First-principles data

We ran LAK on La6TiVO12 [P-62m] and found that its N(E) within ~0.4 eV of EF is 0.509 states/eV per atom, its spin polarization around the Fermi energy is 5.56 % and its highest spin moment of any atom is 1.780 Bohr magnetons.

We ran RPBE on a neutral C vacancy in CSi3 [P3m1] (36-atom cell) and found that its N(E) within ~0.4 eV of EF is 0.164 states/eV per atom.